Simulation summary

## AlCu₆Pt (space group P6̄m2, #187)
PET-OMat-S (machine-learned potential) results
average volume per atom: 12.7 Å³ per atom

## Pb₂SnZn₆Sc₆ (space group C2/m, #12), at 6 GPa
GGA-PBEsol results
D(E) averaged from about 0.4 eV below to about 0.4 eV above EF: 0.715 states/eV per atom